Calculations on Os on Cd's site in zinc-blende CdTe (F-43m) (charge +2) with r2SCAN (remark: such values missed their lab check, which had only other elements) yield an initial-state contribution to the Te 3d XPS binding-energy shift from the pristine crystal, averaged over 4 atoms 2.6 Å from the defect centre of 1.19 eV and an initial-state contribution to the Cd 3d XPS binding-energy shift from the pristine crystal, averaged over 11 atoms 4.6 Å from the defect centre of 0.55 eV.